tetragonal PdSrBr4 (space group I-4m2) | r²SCAN+rVV10 | conduction-band effective mass parallel to the ab plane: 0.50 m₀ | electron effective mass along c: 10 m₀
Mg7Sb (space group Fm-3m) | r2SCAN meta-GGA (remark: metallic, and in good metals electrons carry most of the heat) | Pugh ratio (K/G): 1.89 | longitudinal sound velocity v_L: 5.26 km/s | v_t: 2.93 km/s | average elastic wave velocity v_m: 3.26 km/s | T_D: 343 K | minimal lattice thermal conductivity (k_min): 0.77 W/m-K
Fr3(B12H12)At (space group R-3m) | r2SCAN meta-GGA | hole effective mass in the ab plane: 1.1 m₀ | hole effective mass along [001]: 1.4 m₀
orthorhombic Ir2RuCoO8 (space group Cmmm) | r²SCAN+U | ΔE_f: -1.1 eV atom⁻¹
rhombohedral CrPHS (space group R3m) | r²SCAN+rVV10 | hole effective mass in the ab plane: 1.2 m₀ | hole effective mass along [001]: 2.8 m₀
monoclinic NaKRbBP2 (space group C2/m) | r²SCAN+rVV10 | Bader partial charge averaged over Rb sites: 0.77 e | Bader partial charge averaged over K sites: 0.79 e | Bader partial charge averaged over Na sites: 0.81 e | Bader partial charge averaged over B sites: -1.09 e | Bader partial charge averaged over P sites: -0.64 e
monoclinic PtNi2Li2O6 (space group C2/m) | r²SCAN+U | electron band mass: 1.60 m₀
tetragonal AgLiSO4 (space group I-4) | r2SCAN meta-GGA | energy spacing of the two uppermost valence bands: 0.37 eV
tetragonal SnCs2IBr5 (space group I4mm) | r²SCAN+rVV10 | ΔE_f: -1.4 eV atom⁻¹
SrPd2Ag4 (space group I4/mmm) | r2SCAN meta-GGA | Pd quadrupolar coupling constant C_Q (absolute value): 58.4 MHz | highest Pd NQR frequency: 17.5 MHz | electric field gradient V_zz at Ag: 9.89 ×10²¹ V/m² | EFG asymmetry (Ag): 0.98
rhombohedral Al4Pt3Rh (space group R3) | r2SCAN meta-GGA | density of states at the Fermi level: 0.46 per eV per atom
tetragonal InPd2Y2 (space group P4/mbm) | r2SCAN meta-GGA | Bader partial charge averaged over Y sites: 1.68 e | Bader partial charge averaged over Pd sites: -1.41 e | Bader partial charge averaged over In sites: -0.55 e
orthorhombic Ga6Ti5 (space group Immm) | r2SCAN meta-GGA | NN Ga–Ga separation: 2.53 angstrom | nearest-neighbour Ti–Ga distance: 2.63 angstrom
cubic In5Bi3S12 (space group Ia-3d) | r²SCAN+rVV10 | electric field gradient V_zz at Bi: -11.5 ×10²¹ V/m² | EFG asymmetry (Bi): 0.16 | Bi quadrupolar coupling constant C_Q (absolute value): 117 MHz | highest Bi NQR frequency: 19.5 MHz | electric field gradient V_zz at S: 4.74 ×10²¹ V/m² | EFG asymmetry (S): 0.36
NaLaP4O12 (space group P21/c) | HSE06 hybrid DFT | calculated E_g^dir: 7.73 eV | calculated fundamental gap including spin–orbit effects: 7.63 eV
tetragonal Ga2Ag2Sr (space group I4/mmm) | r2SCAN meta-GGA | volume: 22 Å³ per atom